First-principles data

When Hf₂Nb₂Mo₂C₅ (space group Cm, no. 8) ((001)-plane biaxial strain: +1.6%, cell clamped out of plane) is calculated with DFT (PBEsol), the density of states within about 0.4 eV of the Fermi level is 0.356 states/eV per atom, the energy relative to the unstrained cell is 10.52 meV/atom and the mean in-plane stress, positive in tension is 8.537 GPa.

We ran DFT (r2SCAN) on L12 MnZn₃ (spin-paired calculation) (remark: doubtful) and found that its density of states within about 0.4 eV of the Fermi level is 0.828 states/eV per atom.

When cubic perovskite PbMoO₃ (space group Pm3̄m, no. 221) is calculated with DFT (LDA), the density of states within about 0.4 eV of the Fermi level is 0.432 states/eV per atom.

We ran optB88-vdW on FeCo₆Pt₇ (space group P4/mmm, no. 123) and found that its density of states within about 0.4 eV of the Fermi level is 1.194 states/eV per atom, its spin polarisation near the Fermi level is -59.22 % and its largest spin moment on one atom is 2.915 μB.

We ran DFT (PBEsol) on SnFeGe (space group Ima2) (no spin) (remark: doubtful) and found that its density of states within about 0.4 eV of the Fermi level is 0.977 states/eV per atom and its energy relative to the ferromagnetic start is 178.8 meV per Fe atom.

When ZrCo6Ge6 (space group P6/mmm) is calculated with PW91, the density of states within about 0.4 eV of the Fermi level is 0.759 states/eV per atom.

When TaMoSe₃Te (space group P3m1, no. 156) is calculated with DFT (LDA), the density of states within about 0.4 eV of the Fermi level is 0.422 states/eV per atom.

We ran DFT (r2SCAN) on TiHf₂NbO₈ (space group P2, no. 3) ([010] axis strained by +1.5%, remaining dimensions unchanged) (remark: doubtful: the average over energy may be far from the value at the Fermi level itself, and can even change the other way) and found that its density of states within about 0.4 eV of the Fermi level is 0.222 states/eV per atom and its spin polarisation near the Fermi level is 82.07 %.